Computed values

DFT (r2SCAN) run on Sc4NiAu2Zn (space group R-3m) finished: resistivity times mean free path along worst axis = 14.0 ×10⁻¹⁶ Ω m²
r2SCAN+rVV10 run on As1 Nb1 Se5 (space group P2_1/m) finished: elastic constant (C44) = 17.0 GPa, elastic constant (C55) = 14.4 GPa, elastic constant (C66) = 18.7 GPa, elastic constant (C15) = 2.2 GPa, elastic constant (C25) = -1.4 GPa, elastic constant (C35) = 4.7 GPa
r2SCAN+rVV10 run on CdCN3H6I3 (space group Cc) finished: hole mass (at 3° from c) = 1.2 m_e, hole mass (at 3° from the normal to the bc plane) = 4.0 m_e, hole mass (along b) = 14 m_e
DFT (r2SCAN) run on Al2 Mg1 (space group P6_3/mmc) finished: volume = 18 Å³ per atom
DFT (r2SCAN) run on Au1 Ni1 Pd2 (space group R-3m) finished: colour CIELAB (L*) = 84, colour CIELAB (a*) = 0.00, colour CIELAB (b*) = 1, colour CIELAB (C*) = 1
DFT (r2SCAN) run on LuCu2Si2 (space group I4/mmm) finished: electrons per atom (filled shells, Lu 5d) = 2.4, band centre from the Fermi level (filled shells, Lu 5d) = -3.38 eV, electrons per atom (filled shells, Lu 4f) = 14, band centre from the Fermi level (filled shells, Lu 4f) = -5.12 eV, electrons per atom (filled shells, Cu 3d) = 9.7, band centre from the Fermi level (filled shells, Cu 3d) = -4.05 eV
r2SCAN shifted to the HSE06 gap run on rubidium hexafluorobromate (RbBrF6) (space group R-3m) finished: refractive index at long wavelengths = 1.70, electronic permittivity = 2.88, refractive index at 589 nm = 1.74, birefringence at long wavelengths = 0.017, birefringence at 589 nm = 0.015, Abbe number = 22
r2SCAN+rVV10 run on F4 Hg1 Li1 Tl1 (space group P2_1/m) finished: nearest neighbours (Li–F) = 1.81 Å, nearest neighbours (Hg–F) = 2.26 Å, nearest neighbours (Tl–F) = 2.51 Å